Calculated properties

r²SCAN gives AuRh3Y4 (P4/mmm, no. 123) an Y 4d orbital occupancy per atom of 2.0, an Y 4d-band center vs. E_F (occupied states) of -2.51 eV, a Rh 4d orbital occupancy per atom of 8.4, a Rh 4d-band center vs. E_F (occupied states) of -2.39 eV, an Au 5d orbital occupancy per atom of 9.5 and an Au 5d-band center vs. E_F (occupied states) of -5.43 eV.

r2SCAN+U predicts that WCoBa2O6 (Fm-3m, no. 225) has a stiffness coefficient c11 of 202 GPa, a stiffness coefficient c12 of 111 GPa and a stiffness coefficient c44 of 88.8 GPa.